Simulation summary

Al4V2Hf in I4/mmm, #139 | r2SCAN meta-GGA | ωp 1.95 eV | Fermi velocity vF (rms) 3.16 ×10⁵ m/s | ρ0 × λ 43.7 ×10⁻¹⁶ Ω m² | minimum plasma frequency 1.42 eV | highest plasma frequency ωp in any direction 2.16 eV | resistivity × MFP along the best axis 34.9 ×10⁻¹⁶ Ω m²